First-principles data

| Compound | Space group | System | Theory | Result |
|---|---|---|---|---|
| SrCaAl2Si2N6 | P1 | - | HSE06+D3 | energy of formation -1.50 eV per atom |
| CaPd4Au3 | Pmma | - | r²SCAN | bulk modulus 124 GPa |
| Sb4P3O16Se | Cm | - | vdW-DF-cx | volume 14.0 Å³ per atom |
| Lu2TiO5 | Cmcm | - | TASK | calculated excess of the least direct gap over the band gap in TASK 0.11 eV |
| MnSi2Se4 | R-3m | - | r²SCAN+rVV10 | net moment 0.00 μB per atom |
| Li2FeAlO4 | C2221 | - | r²SCAN+U | net moment 0.00 μB per atom |
| Y3SnTe2 | C2/c | - | r²SCAN+rVV10 | bulk modulus 63 GPa |
| Ni2SiO4 olivine | - | (100) face | the study of adsorption in HSE06 (starting from r²SCAN's structures) | adsorption energy of CO by HSE06 -0.01 eV |
| InRe4C14O14I3 | P-1 | - | HSE06 | calculated band gap 2.83 eV |
| ullmannite-type PdSbS | P213 | - | r²SCAN+rVV10 | surface energy of the lowest termination of the easiest face 0.70 J/m²; work function of the lowest termination of the easiest face 4.97 eV |
| Na5TbMo4O16 | I41/a | (211) surface | r²SCAN | surface energy 0.52 J/m² |
| chalcopyrite BeSnAs2 | I-42d | - | an optimally tuned hybrid with spin-orbit coupling | calculated band gap 1.24 eV |
| LaIrO3 | Pnma | - | r²SCAN | net moment 0.00 μB per atom |
| Sc6Te2Se | Pnma | (301) face | r²SCAN+rVV10 | surface energy 1.13 J/m² |
| Mo7TeF48 | Im-3m | - | HSE06+D3 | net moment 0.00 μB per atom |
| Sn16(AsF3)(BF4)7F25 | Cm | - | r²SCAN+rVV10 | calculated band gap 4.43 eV |